DFT results

With DFT-r2SCAN, we obtain for AgZrO3 (space group P2_1, No. 4) a heat of formation of -2.28 eV per atom.

With r²SCAN+rVV10, we obtain for MoTe (space group P6_3/m, No. 176) a cell volume per atom of 26.3 Å^3/atom.